First-principles data

[r²SCAN+SOC] Ca₂PtAu (space group No. 11), (010) facet, 8.8 Å thick film: electron work function = 3.04 eV